First-principles data

Formula	Space group	Method	Result
Ba2Cu2ZnO2Te2	Cmce, #64	HSEsol	formation energy from the elements -1.49 eV/atom
Sc4Al2O9	P21/c, #14	GGA-PBEsol	calculated density 3.67 g/cm³; formation energy ΔEcp relative to the most competing phases 104 meV/atom